[binary-encounter-Bethe (BEB) theory on Hartree-Fock orbitals with an ωB97M-V threshold] gaseous TaH3, name: tantalum trihydride (remark: not checked against measurements; Hartree-Fock's electronic state may differ from DFT's): total electron-impact ionization cross section at 50 eV = 7.24 Å², total electron-impact ionization cross section at 70 eV = 7.20 Å², total electron-impact ionization cross section at 100 eV = 6.70 Å², total electron-impact ionization cross section at 200 eV = 5.04 Å², total electron-impact ionization cross section at 500 eV = 2.85 Å², total electron-impact ionization cross section at 1000 eV = 1.71 Å²
[r²SCAN] amorphous oxide with a metal composition of In:Ga:Zn = 2:1:1, In atom (with a share of the trapped electrons; neighbours O at 2.06, 2.08 and 2.18 Å; nearest metal In at 2.81 Å; 1.26 Å from the defect) at an O vacancy (charge 0; the missing O was bonded to 2 In and 2 Zn; nearest metals In at 1.3 Å, In at 1.8 Å, Zn at 2.3 Å, Zn at 2.7 Å and Ga at 3.5 Å) (remark: a learned potential made the glass; includes a lasting rearrangement of the glass): gain of s electrons in the atom's sphere (relative to the same atom without the defect) = 0.14